Simulation summary

Crystal; Space group; System; Theory; Band gap of the bands used, in HSE06, negative for an overlap [eV]
TaRe5Te8; P1; temperature: 600, bands: hse06, doping: 19; r2SCAN's bands fitted to HSE06's (without spin-orbit coupling); 1.00